Calculated properties

pristine Cu(111), hydridodimethylaluminium adsorbed on a full inhibitor layer of aniline (bound by aniline → C6H6N* + ½ H2; 5.4 per nm²), 1.48 nm² cell; transition-state theory on r2SCAN+rVV10 (remark: not checked against measurements; with estimated vibrations); Arrhenius activation energy E_a,des for desorption of the intact molecule, T = 250 °C 0.32 eV; log10 of the pre-exponential factor for molecular desorption in s⁻¹ at 250 °C 15.8; common logarithm of k_des in s⁻¹ for the molecularly adsorbed species leaving intact at 150 °C 12.0; common logarithm of k_des in s⁻¹ for the molecularly adsorbed species leaving intact at 250 °C 12.8
amorphous WO3, OH coverage 4.1 nm⁻² (native WOx model), MoO2Cl2 adsorbed on a full inhibitor layer of butylphosphonic acid (bound by BuPO3H2 + OH* → PC4H10O3* + H2O; 1.4 per nm²), 1.46 nm² cell; transition-state theory on r2SCAN+rVV10 (remark: not checked against measurements; one patch of a glass that a learned potential made; with estimated vibrations); Arrhenius activation energy E_a,des for desorption of the intact molecule, T = 400 °C 0.70 eV; log10 of the pre-exponential factor for molecular desorption in s⁻¹ at 400 °C 18.0; common logarithm of k_des in s⁻¹ for the molecularly adsorbed species leaving intact at 250 °C 11.2; common logarithm of k_des in s⁻¹ for the molecularly adsorbed species leaving intact at 400 °C 12.8
clean amorphous HfO2, tricarbonyl(2,3-dimethylbutadiene)ruthenium adsorbed, 1.19 nm² cell; transition-state theory on rev-vdW-DF2//r2SCAN+rVV10 (remark: this method missed its lab check on desorption; one patch of a glass that a learned potential made); Arrhenius activation energy E_a,des for desorption of the intact molecule, T = 250 °C 0.92 eV; common logarithm of k_des in s⁻¹ for the molecularly adsorbed species leaving intact at 150 °C 7.8; common logarithm of k_des in s⁻¹ for the molecularly adsorbed species leaving intact at 250 °C 9.9; common logarithm of k_des in s⁻¹ for the molecularly adsorbed species leaving intact at 350 °C 11.3; common logarithm of k_des in s⁻¹ for the molecularly adsorbed species leaving intact at 450 °C 12.3
Cu2O(100) with 5.6 bridging OH per nm² (a model of copper's native oxide), HfCl4 adsorbed on a full inhibitor layer of bis(dimethylamino)dimethylsilane (bound by SiMe2(NMe2)2 + H* → SiC4H12N* + C2H7N; 1.4 per nm²), less one molecule per cell,, 1.43 nm² cell; transition-state theory on rev-vdW-DF2//r2SCAN+rVV10 (remark: not checked against measurements; with estimated vibrations); Arrhenius activation energy E_a,des for desorption of the intact molecule, T = 250 °C 1.38 eV; common logarithm of k_des in s⁻¹ for the molecularly adsorbed species leaving intact at 150 °C 0.6; common logarithm of k_des in s⁻¹ for the molecularly adsorbed species leaving intact at 250 °C 3.7; common logarithm of k_des in s⁻¹ for the molecularly adsorbed species leaving intact at 350 °C 5.9
amorphous Si3N4 with F and NH surface densities of 4.3 and 4.3 nm⁻², respectively, bis(ethylcyclopentadienyl)ruthenium adsorbed, 1.16 nm² cell; transition-state theory on HSE06-D3(BJ)//r2SCAN+rVV10 (remark: not checked against measurements; crowded by its periodic images; one patch of a glass that a learned potential made; the slab has a lower form); Arrhenius activation energy E_a,des for desorption of the intact molecule, T = 250 °C 0.89 eV; common logarithm of k_des in s⁻¹ for the molecularly adsorbed species leaving intact at 150 °C 6.7; common logarithm of k_des in s⁻¹ for the molecularly adsorbed species leaving intact at 250 °C 8.8; common logarithm of k_des in s⁻¹ for the molecularly adsorbed species leaving intact at 350 °C 10.1; common logarithm of k_des in s⁻¹ for the molecularly adsorbed species leaving intact at 450 °C 11.1
W(110), with half a layer of O in threefold hollows (2×1), bis(ethylcyclopentadienyl)ruthenium adsorbed, 1.13 nm² cell; transition-state theory on optB88-vdW//r2SCAN+rVV10 (remark: not checked against measurements); Arrhenius activation energy E_a,des for desorption of the intact molecule, T = 250 °C 0.98 eV; common logarithm of k_des in s⁻¹ for the molecularly adsorbed species leaving intact at 150 °C 5.4; common logarithm of k_des in s⁻¹ for the molecularly adsorbed species leaving intact at 250 °C 7.7; common logarithm of k_des in s⁻¹ for the molecularly adsorbed species leaving intact at 350 °C 9.2; common logarithm of k_des in s⁻¹ for the molecularly adsorbed species leaving intact at 450 °C 10.3
OH-terminated amorphous SiO2 (4.1 OH nm⁻²), dicarbonyl(cyclopentadienyl)cobalt adsorbed on a full inhibitor layer of bis(dimethylamino)dimethylsilane (bound by SiMe2(NMe2)2 + H* → SiC4H12N* + C2H7N; 2.1 per nm²), 1.45 nm² cell; transition-state theory on HSE06-D3(BJ)//r2SCAN+rVV10 (remark: not checked against measurements; one patch of a glass that a learned potential made; the slab has a lower form; with estimated vibrations); Arrhenius activation energy E_a,des for desorption of the intact molecule, T = 250 °C 0.55 eV; common logarithm of k_des in s⁻¹ for the molecularly adsorbed species leaving intact at 150 °C 10.6; common logarithm of k_des in s⁻¹ for the molecularly adsorbed species leaving intact at 250 °C 11.9; common logarithm of k_des in s⁻¹ for the molecularly adsorbed species leaving intact at 350 °C 12.7
bare TiN(100), bis(acetylacetonato)dicarbonylruthenium adsorbed on a full inhibitor layer of aniline (bound by aniline → C6H6N* + ½ H2; 4.5 per nm²), less one molecule per cell,, 1.78 nm² cell; transition-state theory on r2SCAN+rVV10 (remark: not checked against measurements; with estimated vibrations); Arrhenius activation energy E_a,des for desorption of the intact molecule, T = 250 °C 0.74 eV; log10 of the pre-exponential factor for molecular desorption in s⁻¹ at 250 °C 18.7; common logarithm of k_des in s⁻¹ for the molecularly adsorbed species leaving intact at 150 °C 9.8; common logarithm of k_des in s⁻¹ for the molecularly adsorbed species leaving intact at 250 °C 11.5; common logarithm of k_des in s⁻¹ for the molecularly adsorbed species leaving intact at 350 °C 12.7
pristine Ru(10-10), bis(ethylcyclopentadienyl)ruthenium adsorbed on a full inhibitor layer of (dimethylamino)trimethylsilane (bound by SiMe3(NMe2) → SiC5H14N* + ½ H2; 2.2 per nm²), less one molecule per cell,, 0.92 nm² cell; transition-state theory on r2SCAN+rVV10 (remark: not checked against measurements; crowded by its periodic images; its electronic state is in doubt; r2SCAN+rVV10's magnetism here may be an artefact; with estimated vibrations); Arrhenius activation energy E_a,des for desorption of the intact molecule, T = 250 °C 1.31 eV; log10 of the pre-exponential factor for molecular desorption in s⁻¹ at 250 °C 18.2; common logarithm of k_des in s⁻¹ for the molecularly adsorbed species leaving intact at 150 °C 2.6; common logarithm of k_des in s⁻¹ for the molecularly adsorbed species leaving intact at 250 °C 5.6; common logarithm of k_des in s⁻¹ for the molecularly adsorbed species leaving intact at 350 °C 7.6
bare C54-TiSi2(001), H2 adsorbed on a full inhibitor layer of trimethoxy(propyl)silane (bound by Si(nPr)(OMe)3 → SiC5H13O2* + CH3O*; 1.3 per nm²), 1.57 nm² cell; transition-state theory on rev-vdW-DF2//r2SCAN+rVV10 (remark: r2SCAN+rVV10 missed its lab check on layers' densities and losses; the slab has a lower form); Arrhenius activation energy E_a,des for desorption of the intact molecule, T = 250 °C 0.26 eV; common logarithm of k_des in s⁻¹ for the molecularly adsorbed species leaving intact at 150 °C 11.7; common logarithm of k_des in s⁻¹ for the molecularly adsorbed species leaving intact at 250 °C 12.3; common logarithm of k_des in s⁻¹ for the molecularly adsorbed species leaving intact at 350 °C 12.7; common logarithm of k_des in s⁻¹ for the molecularly adsorbed species leaving intact at 450 °C 13.0
OH-terminated amorphous Ta2O5 (4.7 OH nm⁻²), dicarbonyl(methylcyclopentadienyl)(nitrosyl)molybdenum adsorbed, 1.27 nm² cell; transition-state theory on HSE06-D3(BJ)//r2SCAN+rVV10 (remark: not checked against measurements; one patch of a glass that a learned potential made; the slab has a lower form); Arrhenius activation energy E_a,des for desorption of the intact molecule, T = 250 °C 1.43 eV; common logarithm of k_des in s⁻¹ for the molecularly adsorbed species leaving intact at 150 °C 1.9; common logarithm of k_des in s⁻¹ for the molecularly adsorbed species leaving intact at 250 °C 5.2; common logarithm of k_des in s⁻¹ for the molecularly adsorbed species leaving intact at 350 °C 7.4; common logarithm of k_des in s⁻¹ for the molecularly adsorbed species leaving intact at 450 °C 9.0
Si0.5Ge0.5(100), with OH on each dimer's Si and H on its Ge, on alternate sides of the row, bis(ethylcyclopentadienyl)ruthenium adsorbed on a full inhibitor layer of (dimethylamino)trimethylsilane (bound by SiMe3(NMe2) + H* → SiC3H9* + C2H7N; 3.3 per nm²), less one molecule per cell,, 1.22 nm² cell; transition-state theory on rev-vdW-DF2//r2SCAN+rVV10 (remark: not checked against measurements; one random arrangement of the alloy; with estimated vibrations); Arrhenius activation energy E_a,des for desorption of the intact molecule, T = 250 °C 0.73 eV; common logarithm of k_des in s⁻¹ for the molecularly adsorbed species leaving intact at 150 °C 9.5; common logarithm of k_des in s⁻¹ for the molecularly adsorbed species leaving intact at 250 °C 11.2; common logarithm of k_des in s⁻¹ for the molecularly adsorbed species leaving intact at 350 °C 12.3
Ge(100)-(2×1), with one H on each dimer atom, MoO2Cl2 adsorbed, 1.28 nm² cell; transition-state theory on HSE06-D3(BJ)//r2SCAN+rVV10 (remark: not checked against measurements); Arrhenius activation energy E_a,des for desorption of the intact molecule, T = 250 °C 0.56 eV; common logarithm of k_des in s⁻¹ for the molecularly adsorbed species leaving intact at 150 °C 9.7; common logarithm of k_des in s⁻¹ for the molecularly adsorbed species leaving intact at 250 °C 11.0; common logarithm of k_des in s⁻¹ for the molecularly adsorbed species leaving intact at 350 °C 11.9; common logarithm of k_des in s⁻¹ for the molecularly adsorbed species leaving intact at 450 °C 12.5
bare Mo(110), MoO2Cl2 adsorbed on a full inhibitor layer of benzenethiol (bound by PhSH → C6H5S* + ½ H2; 2.0 per nm²), 1.54 nm² cell; transition-state theory on rev-vdW-DF2//r2SCAN+rVV10 (remark: not checked against measurements; the inhibitors move aside, over an unknown barrier; with estimated vibrations); Arrhenius activation energy E_a,des for desorption of the intact molecule, T = 400 °C 1.85 eV; common logarithm of k_des in s⁻¹ for the molecularly adsorbed species leaving intact at 250 °C 0.3; common logarithm of k_des in s⁻¹ for the molecularly adsorbed species leaving intact at 400 °C 4.3; common logarithm of k_des in s⁻¹ for the molecularly adsorbed species leaving intact at 550 °C 6.8
bare c-TaN(100) (distorted), pentakis(dimethylamido)tantalum adsorbed, 1.54 nm² cell; transition-state theory on rev-vdW-DF2//r2SCAN+rVV10 (remark: not checked against measurements; its electronic state is in doubt; the adsorbed molecule has a nearly broken bond; the ideal slab's distortion is peculiar to this cell); Arrhenius activation energy E_a,des for desorption of the intact molecule, T = 250 °C 2.04 eV; common logarithm of k_des in s⁻¹ for the molecularly adsorbed species leaving intact at 150 °C -2.1; common logarithm of k_des in s⁻¹ for the molecularly adsorbed species leaving intact at 250 °C 2.6; common logarithm of k_des in s⁻¹ for the molecularly adsorbed species leaving intact at 350 °C 5.7; common logarithm of k_des in s⁻¹ for the molecularly adsorbed species leaving intact at 450 °C 8.0
bare tetragonal W2N(001), of the β-Mo2N type, MoO2Cl2 adsorbed on a full inhibitor layer of (dimethylamino)trimethylsilane (bound by SiMe3(NMe2) → SiC5H14N* + ½ H2; 2.0 per nm²), 1.46 nm² cell; transition-state theory on r2SCAN+rVV10 (remark: not checked against measurements; its electronic state is in doubt; the slab has a lower form; with estimated vibrations); Arrhenius activation energy E_a,des for desorption of the intact molecule, T = 400 °C 6.21 eV; log10 of the pre-exponential factor for molecular desorption in s⁻¹ at 400 °C 19.4; common logarithm of k_des in s⁻¹ for the molecularly adsorbed species leaving intact at 250 °C -40.5; common logarithm of k_des in s⁻¹ for the molecularly adsorbed species leaving intact at 400 °C -27.1; common logarithm of k_des in s⁻¹ for the molecularly adsorbed species leaving intact at 550 °C -18.6